| crystal | symmetry | case | theory | result |
|---|---|---|---|---|
| (110)-oriented RbAuSeS2 surface | C2/c | 10.9 Å thick film | sX-LDA | calculated minimum direct band gap 2.170 eV |
| Ti7VC4 | R3m | - | r²SCAN | density of electronic states g(E) within roughly 0.4 eV on either side of the Fermi level 0.599 states/eV per atom |